DFT results

When one He atom in Nb₂O₅ (amorphous) is calculated with r2SCAN+rVV10 (remark: not checked against measurements; a learned potential made the glass), the dissolution energy at the most favourable site (referenced to the free gas, negative for binding, 5-cell median) is -0.04 eV and the ZPE-corrected solution energy at the most stable site (relative to the free gas, negative if bound, median of 5 cells) is -0.01 eV.
When the reaction EtOH → OEt* + H* (by O-H scission, opening one of the surface's Si-O bonds; EtOH = ethanol) on amorphous SiO2 with 4.1 OH per nm² (1.45 nm² cell, gas at 10 Pa) is calculated with transition-state theory on ωB97M-V//r2SCAN+rVV10 (remark: r2SCAN+rVV10 missed its lab check on sticking probabilities; a lower path may exist; one patch of a glass that a learned potential made; the slab has a lower form; with estimated vibrations), the log k (base 10, k in s⁻¹) for the surface reaction from the adsorbed state at 250 °C is 0.0.
When WF₆/hydroxylated m-HfO₂(1̄11), OH density 2.3 nm⁻² terminal and 2.3 nm⁻² bridging (coverage 0.76 per nm², intact) is calculated with RPA@PBEsol//r2SCAN+rVV10 (remark: not checked against measurements), the adsorption energy (negative if bound) is -2.43 eV.
When the aqueous SiF₃-GeH₃ + F⁻ reaction (Si–Ge cleavage, SiGe cluster model) (3 further explicit waters, etchant at 1 mol/L, an alternative to the lowest path found, associative path) is calculated with PBE0-D3(BJ)/SMD//B3LYP-D4 (remark: this method missed its lab check; rough, as a constrained structure stands in for a saddle; ωB97M-V's barriers for Ge and SiGe are far above those from measured etch rates), the Gibbs free energy barrier at 25 °C (largest rise from the reactants or any preceding minimum) is 59.7 kJ/mol.
When H-terminated Si(111) (one H per top Si atom) with 3.5 HF per nm² adsorbed (1.15 nm² cell) is calculated with rev-vdW-DF2//r2SCAN+rVV10 (remark: a rebuilt layer, which a real surface needn't reach; r2SCAN+rVV10 missed its lab check on level shifts), the surface-modification-induced change in vacuum level relative to the electrostatic potential at the slab center is 0.47 eV.
We ran detailed balance with unit sticking on rev-vdW-DF2 on cyclo[CHCHCHCHCHCHCHCH] adsorbed on Cu(111) (remark: this method missed its lab check on binding energies) and found that its log10 of the desorption rate constant in s⁻¹ at 200 °C is -1.1, its log10 of the desorption rate constant in s⁻¹ at 300 °C is 2.1 and its log10 of the desorption rate constant in s⁻¹ at 400 °C is 4.3.
We ran a collision-limit estimate on ωB97M(2)//PBE0-D3(BJ) on the gas-phase reaction BCl2(OtBu) → BCl(OtBu) + Cl (remark: not checked against measurements) and found that its upper-limit estimate of log10(k∞ / s⁻¹) at T = 200 °C is -37.0, its upper-limit estimate of log10(k∞ / s⁻¹) at T = 300 °C is -27.5 and its upper-limit estimate of log10(k∞ / s⁻¹) at T = 400 °C is -20.8.
When Ni-substituted polar orthorhombic Hf₀.₅Zr₀.₅O₂ with Ni on 6.25% of cation sites and 3.12% of the O sites vacant to compensate it (stress-free, one quasi-random Hf15Zr15Ni2O62 cell, uniform polarization reversal with the polar and spacer layers swapping roles) is calculated with r2SCAN+rVV10, the average anion displacement during polarization switching, measured against the cations is 0.490 angstrom and the mean effective charge of an anion over its switching displacement is -1.97 e.
We ran r2SCAN on hydrogen interstitial (H_i) in low-density amorphous InGaZnO₄, density 5.24 g/cc (charge +1, as a hydroxyl whose O is bonded to Zn at 2.12 Å, In at 2.29 Å, In at 2.60 Å, with the next O 1.92 Å from H) (remark: a learned potential made the glass; this method's wavenumbers just missed their lab check) and found that its harmonic wavenumber of the O–H stretching mode is 3356 1/cm, its oxygen–hydrogen bond length is 0.986 angstrom and its Bader charge of H is 0.60 e.
When the gas-phase dissociative electron attachment e⁻ + NbF4 → NbF3⁻ + F is calculated with PBE0-D3(BJ)//ωB97X-D3(BJ) (remark: not checked against measurements; a ground state's spin is unsure), the minimum energy thermochemically required for the reaction at 0 K is 4.68 eV.
We ran HSE06 on r2SCAN geometries on a Ga atom (bonded to 4 O; 3.69 Å from the defect) at interstitial H (charge +1; as a hydroxyl; nearest metals Ga at 2.4 Å, Zn at 2.4 Å, Ga at 2.6 Å, Ga at 3.1 Å and Ga at 3.2 Å) in amorphous gallium-zinc oxide (5:1 Ga:Zn) (remark: such values missed their lab check; a learned potential made the glass) and found that its ⁷¹Ga quadrupole coupling constant (C_Q) is 12.4 MHz.
We ran r2SCAN-D4//ωB97X-D3(BJ) on the gas-phase dissociative electron attachment e⁻ + Zn(OH)(acac) → Zn(OH) + acac⁻ (acac: acetylacetonato) (remark: not checked against measurements) and found that its minimum energy thermochemically required for the reaction at 0 K is 1.30 eV.
We ran B2GP-PLYP-D3(BJ)//ωB97X-D3(BJ) on the gas-phase ion-pair formation e⁻ + SiH2(iPr) → SiH2⁻ + iPr⁺ + e⁻ (remark: not checked against measurements) and found that its minimum energy thermochemically required for the reaction at 0 K is 8.77 eV.
We ran rev-vdW-DF2 on the reaction SiC* → C* + Si* on Si-terminated PtSi(011) (axes b < a < c) and found that its breaking C-Si bond distance at the TS is 2.70 angstrom, its imaginary frequency of the transition state (magnitude, rigid slab) is 172 1/cm, its net Bader charge on the adsorbate in the activated complex is -1.07 e and its E_ZPE(TS) − E_ZPE(IS) is -0.05 eV.
We ran ωB97M-V/SMD//B3LYP-D4 on the intermediate in the aqueous cleavage of the Si-O bond of Si(CH3)3-OSiH3 (a cluster model of a low-k organosilicate) by OH⁻ (3 further explicit waters, etchant at 1 mol/L, associative path; at this point: adduct) and found that its bond order (Wiberg) of the Si–O linkage to the departing fragment is 0.36, its q_IAO(central Si) is 1.51 e and its q_IAO(leaving O) is -1.02 e.
When the gas-phase reaction Si2Cl6 + HF → SiFCl3 + SiHCl3 is calculated with PBE0-D3(BJ), the size of the imaginary frequency along the reaction coordinate at the transition state is 1103 1/cm, the transition-state F-H bond length (bond being broken) is 1.162 angstrom, the length of the cleaving Si-Si bond at the saddle point is 2.717 angstrom, the transition-state Si-H bond length (bond being formed) is 1.806 angstrom and the transition-state Si-F bond length (bond being formed) is 1.881 angstrom.
We ran transition-state theory on r2SCAN+rVV10 on the reaction MoO2Cl2 → MoOCl2* + O* at a full inhibitor layer of butanal (bound by butanal → C4H7O* + ½ H2; 5.9 per nm²) on bare Mo(110) slab (1.54 nm² cell, gas at 10 Pa) (remark: not checked against measurements; from a constrained structure, not a true saddle; the adsorbed precursor is ionized, so this holds only at about one per cell; the rate leaves out the wait in a deeper state, so may be far too fast; the top may be a constrained point on the way into the layer; with estimated vibrations) and found that its log10 of the net rate per site in s⁻¹ at 250 °C, ignoring competing reactions is -6.5, its log10 of the net rate per site in s⁻¹ at 400 °C, ignoring competing reactions is -5.3 and its log10 of the net rate per site in s⁻¹ at 550 °C, ignoring competing reactions is -4.4.
We ran HSE06+rVV10 on r2SCAN+rVV10 geometries on one Fe atom on a substrate-free 1T-PtS₂ single layer with an isolated S vacancy in the upper atomic plane of S (where it lands from above, in a periodic sheet of 47 atoms) and found that its highest occupied molecular orbital (HOMO) energy with respect to the vacuum on the atom's side of the sheet is -6.62 eV and its E_LUMO − E_vac (atom side) is -4.70 eV.
When CHCOH adsorbed on Ru(10-11) is calculated with r2SCAN+rVV10//rev-vdW-DF2 (remark: the same calculation in rev-vdW-DF2 missed its lab check on binding energies), the Gibbs free energy change on adsorption (harmonic) at 200 °C and 10 Pa is -2.90 eV, the Gibbs free energy change on adsorption (harmonic) at 300 °C and 10 Pa is -2.63 eV and the Gibbs free energy change on adsorption (harmonic) at 400 °C and 10 Pa is -2.36 eV.
When the reaction CH3C(CH)OH* → CH3C(CH)O* + H* on Ni/Si-terminated NiSi(111) is calculated with RPBE//rev-vdW-DF2 (remark: not checked against measurements), the ΔrE for separately adsorbed species is -1.28 eV.
When dissociative electron capture by Bi(OH) in the gas phase to form Bi⁻ and OH is calculated with B2GP-PLYP-D3(BJ)//ωB97X-D3(BJ) (remark: not checked against measurements), the minimum energy thermochemically required for the reaction at 0 K is 1.71 eV.
We ran PBE0-D3(BJ)//ωB97X-D3(BJ) on the gas-phase silylation SiH3N(CH3)2 + SiH4 → CH3N(CH3)SiH2SiH3 + H2 (remark: not checked against measurements) and found that its enthalpy of reaction at 298 K is 8.1 kJ/mol.
When Ba-substituted polar orthorhombic HfO₂ with Ba on 3.12% of cation sites and 1.56% of the O sites vacant to compensate it ((001) film at -3% biaxial strain, one quasi-random Hf31BaO63 cell, uniform polarization reversal with the polar and spacer layers swapping roles) is calculated with r2SCAN (remark: not checked against measurements), the polarisation switching barrier is 106.4 meV per formula unit, the E_reversed − E_initial (dopants fixed in place) is 42.9 meV per formula unit and the Ps along c (ΔP/2) is 57.1 μC/cm2.
We ran ωB97M-V//ωB97X-D3(BJ) on gaseous V(O)H2⁻ (triplet, anion of: dihydridooxovanadium) (remark: the singlet is spin-contaminated, so the true gap is probably about twice this) and found that its E(singlet) − E(triplet) is 0.36 eV.
We ran r2SCAN+rVV10 on a slab model of the monoclinic ZrO₂ (1̄11) surface (P21/c, free-standing, 5 cation layers) (with 4 H2O taken up on each face per 44 Å² cell) (remark: not checked against measurements; some molecules are loosely bound and turn easily; sensitive to the arrangement of H; the k-mesh can miss a band edge) and found that its mean IE of the two faces is 5.58 eV, its average electron affinity (EA) of the top and bottom surfaces is 1.34 eV and its computed energy band gap (counting any surface states) is 4.2 eV.
When an N atom (in CH5AlN; bonded to 2 H and Al; accepting 2 H bonds from N, donating an H bond to N) of the adsorbed product of the step N-AlMe2* + NH3 → N-AlMe(NH2)* + CH4 (earlier: AlMe3 monomer binds at N-H and loses Me as CH4) on (101̄0)-oriented AlN whose outermost Al atoms each carry one NH₂ and whose outermost N atoms each carry one H (coverage 1.08 per nm²) is calculated with r2SCAN ΔSCF on r2SCAN+rVV10 geometries (remark: its lab check passed, but had no case like this; the product may have lower forms), the N 1s core ionization energy (relative to the vacuum level of the surface with no adsorbate, calibrated using one experimental peak) is 401.72 eV, the N 1s BE shift from the substrate signal is 0.86 eV, the ΔBE_initial(N 1s) vs. substrate peak is -0.25 eV and the N 1s core-level shift from the substrate line (final-state part only) is 1.11 eV.
We ran r2SCAN+rVV10//rev-vdW-DF2 on the CH₃ adsorbate on the Al termination of θ-CuAl₂(001) with an existing nitrogen adlayer of 8.2 atoms nm⁻² (1.46 nm² cell) (remark: the same calculation in rev-vdW-DF2 missed its lab check on clean surfaces; the surface itself rearranges; the search may have missed a lower arrangement of the layer; may include a further rebuilding of the surface) and found that its adsorption energy E_ads (negative = bound) is -2.29 eV and its adsorption energy penalty vs. the clean surface (positive = weaker binding) is -0.19 eV.
When the gas-phase reaction InCp + HF → InF + CpH is calculated with ωB97M(2)//PBE0-D3(BJ) (remark: not checked against measurements; the barrier from the reactants' complex may be much higher), the apparent enthalpy barrier of the single step at 298 K, relative to infinitely separated reactants is 31.8 kJ/mol.
We ran ωB97M-V//r2SCAN+rVV10 with a CCSD(T) cluster correction on the reaction Cl* + H* → HCl(g) (recombinative desorption; both atoms leave one Ge atom) with both atoms from the first of two neighbouring top atoms that aren't dimerised (GeH-Cl and GeH-H) on otherwise H-covered Si(001)-2×1, with its top layer of Ge (2.36 nm² cell) (remark: r2SCAN+rVV10 missed its lab check on barriers) and found that its ΔE‡ is 2.13 eV and its ΔE‡_rev (adsorbed products) is 0.70 eV.
We ran optB88-vdW//rev-vdW-DF2 on AlH2Cp adsorbed on Al/Sc-terminated Al3Sc(111) (remark: the same calculation in rev-vdW-DF2 missed its lab check on binding energies; some starts fell apart, so it may be short-lived) and found that its Gibbs free energy change on adsorption (harmonic) at 200 °C and 10 Pa is -0.43 eV, its Gibbs free energy change on adsorption (harmonic) at 300 °C and 10 Pa is -0.16 eV and its Gibbs free energy change on adsorption (harmonic) at 400 °C and 10 Pa is 0.11 eV.
When gaseous GaC9H23N2, the monomer of Ga2(tBu)4(CH5N2)2 (CH5N2 has SMILES CN[NH-]) (from the crystal with space group P21/c, 4 formula units per primitive cell) is calculated with rev-vdW-DF2, the permanent dipole moment is 1.33 D.
We ran RPBE on the coincidence interface of Ru(0001) with TiN(001) (matched at 16:11 surface cells, rotated by 4.3°, TiN strained by 3.1% and -0.2%) (remark: not checked against measurements; an idealized interface; its electronic or magnetic state is unsure) and found that its Wcl inside Ru (interfacial Ru layer stays attached) is 4.26 J/m².